Simulation summary

Crystal	Space group	Theory	Result
Cu3SbSe4	I-42m	DFT-r2SCAN	u_rms,∥c(Cu, 298 K) 0.133 Å; rms displacement of Cu perpendicular to c at 298 K 0.131 Å; u_rms,∥c(Sb, 298 K) 0.100 Å; rms displacement of Sb perpendicular to c at 298 K 0.102 Å; u_rms,∥c(Se, 298 K) 0.108 Å; rms displacement of Se perpendicular to c at 298 K 0.109 Å
AlScCaSiO6	C2, #5	DFT-r2SCAN	root mean square displacement (RMSD) of Al along the crystallographic a axis at 298 K 0.062 Å; r.m.s. amplitude of vibration of aluminum parallel to the b axis at 298 K 0.069 Å; u_rms,∥c(Al, 298 K) 0.064 Å; root mean square displacement (RMSD) of Si along the crystallographic a axis at 298 K 0.060 Å; r.m.s. amplitude of vibration of silicon parallel to the b axis at 298 K 0.064 Å; u_rms,∥c(Si, 298 K) 0.061 Å
NaNiF3	Pnma	r²SCAN+U	root mean square displacement (RMSD) of Na along the crystallographic a axis at 298 K 0.109 Å; r.m.s. amplitude of vibration of sodium parallel to the b axis at 298 K 0.131 Å; u_rms,∥c(Na, 298 K) 0.116 Å; root mean square displacement (RMSD) of Ni along the crystallographic a axis at 298 K 0.073 Å; r.m.s. amplitude of vibration of nickel parallel to the b axis at 298 K 0.075 Å; u_rms,∥c(Ni, 298 K) 0.077 Å
Ruddlesden–Popper TiPrNaO4	-	DFT-r2SCAN	u_rms,∥c(O, 298 K) 0.097 Å; rms displacement of O perpendicular to c at 298 K 0.100 Å
KGdC2O6	C2/c, #15	DFT-r2SCAN	root mean square displacement (RMSD) of C along the crystallographic a axis at 298 K 0.100 Å; r.m.s. amplitude of vibration of carbon parallel to the b axis at 298 K 0.098 Å; u_rms,∥c(C, 298 K) 0.109 Å; root mean square displacement (RMSD) of O along the crystallographic a axis at 298 K 0.136 Å; r.m.s. amplitude of vibration of oxygen parallel to the b axis at 298 K 0.126 Å; u_rms,∥c(O, 298 K) 0.147 Å
Mn2CrO4	C2/c	r²SCAN+U	root mean square displacement (RMSD) of Mn along the crystallographic a axis at 298 K 0.070 Å; r.m.s. amplitude of vibration of manganese parallel to the b axis at 298 K 0.069 Å; u_rms,∥c(Mn, 298 K) 0.072 Å; root mean square displacement (RMSD) of Cr along the crystallographic a axis at 298 K 0.061 Å; r.m.s. amplitude of vibration of chromium parallel to the b axis at 298 K 0.062 Å; u_rms,∥c(Cr, 298 K) 0.060 Å
ScBeLa3S7	P6_3, #173	DFT-r2SCAN	u_rms,∥c(S, 298 K) 0.095 Å; rms displacement of S perpendicular to c at 298 K 0.093 Å
IrSi3As2	P1, #1	DFT-r2SCAN	root mean square displacement (RMSD) of Ir along the crystallographic a axis at 298 K 0.058 Å; r.m.s. amplitude of vibration of iridium parallel to the b axis at 298 K 0.059 Å; u_rms,∥c(Ir, 298 K) 0.059 Å; root mean square displacement (RMSD) of Si along the crystallographic a axis at 298 K 0.068 Å; r.m.s. amplitude of vibration of silicon parallel to the b axis at 298 K 0.069 Å; u_rms,∥c(Si, 298 K) 0.073 Å